Calculated properties

Si-II, under biaxial strain of +2% in the (001) plane, other dimensions fixed
functional: PET-OMAD-S (machine-learned potential)
elastic strain energy: 9.890 meV atom⁻¹
mean in-plane stress (negative in compression): 4.963 GPa

InGaN2 [P-4m2], +2% uniaxial strain along [110]
functional: PBE+D4
elastic strain energy: 1.830 meV atom⁻¹
uniaxial stress (tension positive): 2.358 GPa

MoTaSe2Te2 [P3m1], under biaxial strain of +2.4% in the (0001) plane, other dimensions fixed
functional: rev-vdW-DF2
remark: doubtful
elastic strain energy: 13.71 meV atom⁻¹

ordered W0.5Mo0.5Te2 [Pmma], uniaxially strained by +1% along [001], zero transverse strain
functional: rVV10
elastic strain energy: 0.952 meV atom⁻¹
uniaxial stress (tension positive): 1.128 GPa

VCrO4 [I41md], +1.5% [100]/[001] shear strain
functional: SevenNet-0 (machine-learned potential)
elastic strain energy: 0.154 meV atom⁻¹
shear stress: 1.394 GPa

AlScLu2O6 [R-3], +0.75% [1-100]/[0001] shear strain
functional: PBEsol
elastic strain energy: 0.132 meV atom⁻¹
shear stress: 0.470 GPa

TaNbN2 [Imm2], +3% biaxial strain in the (001) plane, other dimensions held
functional: LDA
elastic strain energy: 52.94 meV atom⁻¹
mean in-plane stress (negative in compression): 25.18 GPa

beta-Si3N4 [P63/m], -1% biaxial strain in the (0001) plane
functional: CHGNet 0.3.0 (machine-learned potential)
elastic strain energy: 2.464 meV atom⁻¹
mean in-plane stress (negative in compression): -3.731 GPa

MgHg3Zn4S8 [Pm], +2.25% uniaxial strain along [100], other dimensions held
functional: SevenNet-0 (machine-learned potential)
elastic strain energy: 2.971 meV atom⁻¹
uniaxial stress (tension positive): 1.811 GPa

BaO6BrCl [Cc], +0.8% isotropic strain within the (010) plane
functional: MACE-MPA-0+D3(BJ) (machine-learned potential)
elastic strain energy: 0.370 meV atom⁻¹
mean in-plane stress (negative in compression): 0.411 GPa

CaF2-type CoSi2, -3% [111] uniaxial strain
functional: PW91
remark: doubtful
elastic strain energy: 9.604 meV atom⁻¹

CaCdAsI [Pmm2], +3% uniaxial strain along [001]
functional: PBE+D4
elastic strain energy: 0.999 meV atom⁻¹
uniaxial stress (tension positive): 0.306 GPa

In3GaSe2S2 [R3m], +1.6% biaxial strain in the (0001) plane
functional: rev-vdW-DF2
elastic strain energy: 3.288 meV atom⁻¹
mean in-plane stress (negative in compression): 1.245 GPa

10H-ZnS, -1.6% isotropic strain within the (10-10) plane
functional: Stillinger-Weber (force field)
elastic strain energy: 3.477 meV atom⁻¹
mean in-plane stress (negative in compression): -1.904 GPa

YBi2O4Cl [P4/mmm], +2.25% uniaxial strain along [001], other dimensions held
functional: PET-MAD-S 1.6 (machine-learned potential)
elastic strain energy: 2.181 meV atom⁻¹
uniaxial stress (tension positive): 1.815 GPa

WTaC2 [P4/mmm], -0.75% isotropic strain within the (001) plane
functional: PBEsol
remark: doubtful
elastic strain energy: 3.636 meV atom⁻¹

AuCaAs [P63/mmc], -1% isotropic strain within the (10-10) plane
functional: PET-OMat-S (machine-learned potential)
elastic strain energy: 1.241 meV atom⁻¹
mean in-plane stress (negative in compression): -0.897 GPa

AlVScAs [Pm], +3.38% [100]/[010] shear strain
functional: PET-OMat-S (machine-learned potential)
elastic strain energy: 3.057 meV atom⁻¹
shear stress: 1.696 GPa

diamond (C), -1% isotropic strain within the (111) plane
functional: r²SCAN+D3(BJ)
elastic strain energy: 5.114 meV atom⁻¹
mean in-plane stress (negative in compression): -13.64 GPa

LiNbO3-type TaLiO3, under biaxial strain of +2.4% in the (11-20) plane, other dimensions fixed
functional: PET-OMAD-S+D3(BJ) (machine-learned potential)
elastic strain energy: 11.97 meV atom⁻¹
mean in-plane stress (negative in compression): 7.374 GPa

SiO2 [I-4m2], -0.75% isotropic strain within the (100) plane
functional: PBEsol
elastic strain energy: 1.018 meV atom⁻¹
mean in-plane stress (negative in compression): -0.867 GPa

CoCdBr4, atomically thin sheet, isotropic in-plane strain of +2%
functional: SevenNet-0 (machine-learned potential)
elastic strain energy: 4.289 meV atom⁻¹
average in-plane stress σ2D (+ tensile, − compressive): 0.748 N/m

ordered Cd0.5Hg0.5S0.5Se0.5 [R3m], -1% [0001] uniaxial strain
functional: PBEsol
elastic strain energy: 0.574 meV atom⁻¹
uniaxial stress (tension positive): -0.608 GPa

AlInAsN [Pmm2], -0.75% isotropic strain within the (001) plane
functional: PET-OMAD-S (machine-learned potential)
remark: doubtful: it relaxed to a cell whose proportions differ from the given one's by over 8%
elastic strain energy: 0.738 meV atom⁻¹
mean in-plane stress (negative in compression): -0.857 GPa